PBE gives the (11-20) face of Ga5P2As3 (space group R3m, rhombohedral) (film thickness 5.9 Å) (remark: doubtful: it includes the strain energy of another functional's geometry) a surface energy per unit area of 0.65 J/m^2.